Simulation summary

| formula | symmetry | theory | result |
|---|---|---|---|
| ThZnAsN | P4/nmm | r²SCAN | mass per unit volume 8.47 g cm⁻³; decomposition energy ΔE_d (compound minus competing phases) -157 meV per atom; atomization energy per atom 5.09 eV atom⁻¹ |
| FeAlCrO4 | P4122 | r2SCAN+U | mass per unit volume 4.66 g cm⁻³; decomposition energy ΔE_d (compound minus competing phases) -4 meV per atom |
| MgNi | Fd-3m | r²SCAN | mass per unit volume 4.67 g cm⁻³; decomposition energy ΔE_d (compound minus competing phases) 8 meV per atom; atomization energy per atom 3.32 eV atom⁻¹; DOS at the Fermi level 0.72 per eV per atom |
| LaPd2 | Pnma | r²SCAN | mass per unit volume 9.07 g cm⁻³; decomposition energy ΔE_d (compound minus competing phases) 65 meV per atom; atomization energy per atom 4.84 eV atom⁻¹; DOS at the Fermi level 0.42 per eV per atom |
| Fe5CoGa2 | Pbam | r²SCAN | mass per unit volume 8.21 g cm⁻³; decomposition energy ΔE_d (compound minus competing phases) 24 meV per atom; atomization energy per atom 4.35 eV atom⁻¹; DOS at the Fermi level 0.37 per eV per atom |
| Nb3Si2Se4S2F6 | P3 | optB86b-vdW | mass per unit volume 4.28 g cm⁻³; decomposition energy ΔE_d (compound minus competing phases) 51 meV per atom; DOS at the Fermi level 0.34 per eV per atom |
| CsTaTe3 | P63/mmc | r2SCAN+rVV10 | mass per unit volume 6.50 g cm⁻³; atomization energy per atom 4.07 eV atom⁻¹; DOS at the Fermi level 0.36 per eV per atom |
| YNiZn11 | C2/m | r²SCAN | mass per unit volume 7.52 g cm⁻³; decomposition energy ΔE_d (compound minus competing phases) 21 meV per atom; atomization energy per atom 2.17 eV atom⁻¹; DOS at the Fermi level 0.37 per eV per atom |
| B4As4S7 | P-1 | r2SCAN+rVV10 | mass per unit volume 3.06 g cm⁻³; atomization energy per atom 4.23 eV atom⁻¹ |
| ZrPtGe | F-43m | r²SCAN | mass per unit volume 10.16 g cm⁻³; decomposition energy ΔE_d (compound minus competing phases) -225 meV per atom; atomization energy per atom 6.20 eV atom⁻¹ |
| W26C27 | P-6m2 | r²SCAN | mass per unit volume 15.13 g cm⁻³; decomposition energy ΔE_d (compound minus competing phases) 116 meV per atom; atomization energy per atom 7.85 eV atom⁻¹; DOS at the Fermi level 0.19 per eV per atom |
| HgGaIO6 | P-31c | r2SCAN+rVV10 | mass per unit volume 7.36 g cm⁻³; decomposition energy ΔE_d (compound minus competing phases) -28 meV per atom; atomization energy per atom 3.36 eV atom⁻¹ |